Relaxed structures from a DFT study of the reaction SiH2(NEt2)2 → SiH2(NEt2)* + NEt2* (dissociative adsorption) on bare monoclinic HfO2(-111)

They can include metastable forms and reference structures, such as a clean host or a free molecule. Learned potentials proposed many of the starting structures, and made any amorphous part.

A slab (C8H22Hf36N2O72Si), relaxed in r2SCAN+rVV10 with the first 36 atoms held:
141
Lattice="11.8704 0 0 -4.9449 11.0328 0 0 0 27.5" pbc="T T F"
O 7.925 3.174 6
O 2.319 6.852 6
O -3.286 10.529 6
O 10.59 0.415 6.448
O 4.985 4.093 6.448
O -0.62 7.771 6.448
O 4.385 0.5 6.553
O -1.22 4.177 6.553
O 5.045 7.855 6.553
O 8.164 0.628 6.949
Hf 9.442 2.306 6.904
O 2.559 4.306 6.949
Hf 3.837 5.984 6.904
O -3.046 7.983 6.949
Hf -1.768 9.662 6.904
O 1.771 1.988 7.136
O 8.036 5.665 7.136
O 2.431 9.343 7.136
Hf 3.791 2.556 7.16
Hf -1.815 6.234 7.16
Hf 4.451 9.911 7.16
Hf 6.25 0.095 7.445
Hf 0.579 0.316 7.425
Hf 0.645 3.773 7.445
Hf 6.844 3.994 7.425
Hf 6.91 7.45 7.445
Hf 1.239 7.671 7.425
O 5.826 2.099 7.943
O 0.221 5.776 7.943
O 6.486 9.454 7.943
O -0.571 2.208 8.154
O 5.695 5.886 8.154
O 0.089 9.564 8.154
O 8.513 3.061 8.492
O 2.908 6.738 8.492
O -2.697 10.416 8.492
O 3.739 2.87 9.132
O -1.865 6.587 9.127
O 4.384 10.258 9.135
O 6.641 0.176 9.513
O 1.034 3.855 9.491
O 7.295 7.536 9.502
O 0.228 0.268 9.729
O 6.492 3.932 9.74
O 0.892 7.634 9.736
Hf 5.509 2.009 10.032
Hf -0.122 5.707 10.025
Hf 6.109 9.401 10.077
O 4.215 0.431 10.228
O -1.394 4.12 10.178
O 4.87 7.768 10.184
Hf -0.287 2.242 10.263
Hf 5.986 5.92 10.264
Hf 0.371 9.618 10.302
Hf 8.539 3.542 10.495
Hf 2.938 7.193 10.468
Hf -2.679 10.886 10.49
O 9.649 1.692 10.581
O 4.036 5.337 10.556
O -1.569 9.034 10.577
Hf 2.77 3.749 10.726
Hf -2.847 7.442 10.733
Hf 8.447 0.069 10.811
O 1.754 1.832 11.048
O 8.033 5.526 11.026
O 2.427 9.186 11.063
O 7.231 1.905 11.304
O 1.608 5.593 11.262
O -3.986 9.286 11.287
O 4.527 2.881 11.641
O -1.088 6.571 11.637
O 5.155 10.213 11.661
O -0.271 2.762 12.262
O 6.008 6.375 12.276
O 0.397 10.048 12.355
O 8.798 3.608 12.607
O 3.212 7.216 12.572
O -2.369 10.925 12.633
O 2.426 3.699 12.804
O -3.178 7.362 12.831
O 3.089 11.027 12.939
Hf 2.173 9.054 13.193
Hf 1.362 1.799 13.306
Hf 7.6 2.01 13.344
Hf 7.682 5.457 13.331
Hf 1.994 5.675 13.314
Hf -3.642 9.36 13.334
O 0.223 0.123 13.637
Hf 4.457 3.241 13.595
O 6.469 3.779 13.643
Hf -1.135 6.92 13.595
O 0.893 7.497 13.637
O 0.091 5.19 13.837
O 5.679 1.441 13.909
Hf -1.218 3.507 13.851
Hf 5.095 7.132 13.871
O 6.368 8.799 13.87
Hf -0.652 10.883 13.887
Hf 5.112 10.595 14.003
O 3.231 1.714 14.249
O 9.46 1.739 14.233
O 3.857 5.271 14.223
O -1.723 8.969 14.228
O -2.33 5.383 14.32
O 3.886 8.898 14.281
O 0.336 2.662 14.746
O 6.603 6.25 14.776
O 1.13 9.89 14.833
H -3.174 10.747 15.976
H -0.532 1.276 16.128
N 5.212 10.564 16.077
H 4.709 8.565 16.331
Si 1.173 10.529 16.315
N 4.442 0.079 16.405
H 4.993 2.085 16.406
H 7.03 0.653 16.455
H -1.237 9.165 16.572
H 3.291 1.812 16.731
H 9.045 2.03 16.701
C 10.725 0.675 16.802
C 5.243 9.347 16.878
C 4.294 1.449 16.958
H 6.28 8.985 16.991
C -2.86 10.497 16.995
C -1.396 10.122 17.071
H -3.475 9.665 17.34
H 1.428 9.509 17.36
C 9.702 1.6 17.458
H 1.845 0.331 17.611
H 11.41 0.306 17.576
H 10.212 2.421 17.972
H -1.103 9.995 18.12
H 9.079 1.079 18.186
H 3.58 9.752 18.221
C 4.623 9.435 18.271
C 4.589 1.556 18.446
H 5.591 1.188 18.684
H 4.659 8.453 18.749
H 4.54 2.602 18.754
H 5.159 10.134 18.915
H 3.869 1.001 19.048

A slab (C8H22Hf36N2O72Si), relaxed in r2SCAN+rVV10 with the first 36 atoms held:
141
Lattice="11.8704 0 0 -4.9449 11.0328 0 0 0 27.5" pbc="T T F"
O 7.924 3.174 6
O 2.319 6.852 6
O -3.286 10.529 6
O 10.59 0.416 6.448
O 4.985 4.093 6.448
O -0.62 7.771 6.448
O 4.385 0.5 6.553
O -1.22 4.177 6.553
O 5.045 7.855 6.553
O 8.164 0.628 6.949
Hf 9.442 2.306 6.904
O 2.559 4.306 6.949
Hf 3.837 5.984 6.904
O -3.046 7.983 6.949
Hf -1.768 9.662 6.904
O 1.771 1.988 7.136
O 8.036 5.665 7.136
O 2.431 9.343 7.136
Hf 3.79 2.556 7.16
Hf -1.815 6.234 7.16
Hf 4.451 9.911 7.16
Hf 6.25 0.095 7.445
Hf 0.579 0.316 7.425
Hf 0.645 3.773 7.445
Hf 6.844 3.994 7.425
Hf 6.91 7.45 7.445
Hf 1.239 7.671 7.425
O 5.826 2.098 7.943
O 0.221 5.776 7.943
O 6.486 9.454 7.943
O -0.571 2.208 8.154
O 5.695 5.886 8.154
O 0.09 9.564 8.154
O 8.513 3.06 8.492
O 2.908 6.738 8.492
O -2.697 10.416 8.492
O 3.739 2.868 9.132
O -1.864 6.589 9.127
O 4.384 10.259 9.135
O 6.641 0.175 9.513
O 1.035 3.855 9.491
O 7.295 7.539 9.502
O 0.228 0.268 9.73
O 6.492 3.932 9.741
O 0.892 7.635 9.737
Hf 5.51 2.008 10.032
Hf -0.122 5.707 10.025
Hf 6.109 9.401 10.077
O 4.216 0.43 10.231
O -1.394 4.12 10.176
O 4.869 7.768 10.183
Hf -0.286 2.242 10.263
Hf 5.986 5.919 10.262
Hf 0.373 9.619 10.304
Hf 8.539 3.544 10.494
Hf 2.938 7.194 10.468
Hf -2.679 10.886 10.492
O 9.649 1.693 10.583
O 4.035 5.337 10.556
O -1.567 9.035 10.58
Hf 2.77 3.747 10.727
Hf -2.847 7.443 10.733
Hf 8.449 0.068 10.813
O 1.754 1.83 11.048
O 8.033 5.529 11.019
O 2.426 9.186 11.067
O 7.232 1.902 11.305
O 1.607 5.592 11.262
O -3.987 9.288 11.289
O 4.528 2.88 11.642
O -1.088 6.57 11.636
O 5.153 10.21 11.66
O -0.266 2.764 12.262
O 6.009 6.374 12.273
O 0.4 10.051 12.36
O 8.793 3.619 12.6
O 3.211 7.216 12.571
O -2.374 10.927 12.639
O 2.426 3.697 12.805
O -3.18 7.361 12.83
O 3.095 11.024 12.946
Hf 2.173 9.054 13.199
Hf 1.358 1.798 13.311
Hf 7.602 2.013 13.341
Hf 7.685 5.457 13.326
Hf 1.994 5.674 13.313
Hf -3.644 9.359 13.337
Hf 4.459 3.241 13.595
O 6.469 3.78 13.64
Hf -1.134 6.92 13.594
O 0.894 7.498 13.635
O 0.217 0.121 13.66
Hf -1.22 3.508 13.848
O 0.095 5.193 13.842
O 5.683 1.44 13.919
Hf 5.094 7.126 13.867
O 6.368 8.795 13.871
Hf -0.651 10.885 13.891
Hf 5.105 10.59 14.011
O 3.232 1.715 14.249
O 9.466 1.759 14.208
O 3.859 5.27 14.223
O -1.72 8.964 14.222
O -2.329 5.383 14.32
O 3.893 8.884 14.285
O 0.331 2.658 14.751
O 6.604 6.246 14.775
O 1.13 9.884 14.848
H -3.186 10.847 15.851
H 11.271 1.24 16.141
N 5.02 10.628 16.076
N 4.394 0.049 16.405
H 5.009 2.037 16.426
Si 1.107 10.446 16.362
H 3.708 9.064 16.496
H 6.994 0.529 16.597
H -1.351 9.161 16.556
H 3.291 1.817 16.707
H 9.004 2.154 16.657
H 6.047 8.118 16.657
C 10.598 0.696 16.806
C -2.953 10.546 16.878
C 4.276 1.423 16.959
C 4.505 9.621 16.993
C -1.506 10.127 17.037
H -3.615 9.72 17.14
C 9.622 1.692 17.429
H 1.267 9.373 17.374
H 1.731 0.364 17.507
C 5.551 8.624 17.491
H 11.23 0.287 17.608
H 4.045 10.109 17.865
H 10.17 2.482 17.951
H 5.09 7.863 18.127
H 6.322 9.12 18.084
H -1.271 10.003 18.099
H 8.956 1.219 18.154
C 4.534 1.519 18.455
H 5.512 1.111 18.722
H 4.518 2.565 18.761
H 3.776 0.994 19.037
